First-principles data

InGaZnO4 in a low-density amorphous state at 4.75 g/cm³, Ga atom (bonded to 4 O; 3.79 Å from the defect) at interstitial H (charge -1; as a hydroxyl; nearest metals Zn at 2.4 Å, Zn at 2.4 Å, Zn at 2.5 Å, Zn at 2.5 Å and Ga at 2.6 Å) by HSE06 on r²SCAN geometries (remark: such values missed their lab check; a learned potential made the glass; it may ionize in a larger cell; metals trap two of the electrons, and in HSE06 such forms are almost never as stable as charge +1; the sign means little, as η is near 1) -> ⁷¹Ga quadrupole coupling C_Q (eQV_zz/h) -14.4 MHz
amorphous In-Ga-Zn oxide (In:Ga:Zn = 2:1:1), Ga atom (with a share of the trapped electrons; neighbours O at 1.82, 1.94 and 2.02 Å; nearest metal Zn at 2.34 Å; 2.41 Å from the defect) at interstitial H (charge -1; as a hydroxyl; nearest metals Ga at 2.4 Å, In at 2.7 Å, In at 2.7 Å, In at 2.8 Å and In at 2.8 Å) by HSE06 on r²SCAN geometries (remark: such values missed their lab check; a learned potential made the glass; metals trap two of the electrons, and in HSE06 such forms are almost never as stable as charge +1) -> ⁷¹Ga quadrupole coupling C_Q (eQV_zz/h) -36.4 MHz, electric field gradient asymmetry parameter 0.45